DFT results

Formula	Case	Method	Remark	s-orbital spin population in the atom's PAW sphere [electrons]	p spin population ρp inside the atom's PAW sphere [electrons]
amorphous InGaZnO₄ quenched at 270 K/ps	O atom (neighbours Ga at 1.90 Å (which has 5 O), Ga at 2.00 Å (5 O), In at 2.16 Å (4 O); 3.54 Å from the defect) at an O vacancy with one H 3.7 Å away (charge 0; as H on metal; the missing O was bonded to 2 In and 1 Ga; the metals nearest to the vacant site are In at 2.0 Å, Zn at 2.2 Å, Zn at 2.6 Å, Zn at 2.7 Å and Ga at 2.9 Å)	LAK on r²SCAN geometries	a learned potential made the glass; it may ionize in a larger cell	0.008	0.058